## amorphous InGaZnO4 of low density (4.75 g/cm³), O vacancy (charge +1; the missing O was bonded to 3 In; nearest metals In at 1.8 Å, In at 2.0 Å, In at 2.2 Å, Zn at 3.2 Å and Zn at 3.4 Å)
LAK on r²SCAN geometries results
remark: not checked against measurements; a learned potential made the glass; this form is never the stable one in HSE06
root-mean-square width of the entire electron spin resonance spectrum arising from indium, gallium and hydrogen hyperfine interactions: 241.8 mT
standard deviation of the full EPR spectrum due to In, Ga and H hyperfine splittings excluding the largest-contributing nucleus: 48.9 mT
spin delocalization (participation ratio, fraction of the ~170-atom cell): 0.051